Simulation summary

copper monoiodide (CuI) (F-43m), pure shear stress on the (111) plane in the [1-10] direction
functional: DFT (PBEsol)
remark: not checked against measurements; another distortion may set in much earlier
γ_eng at τ_peak: 38.5 %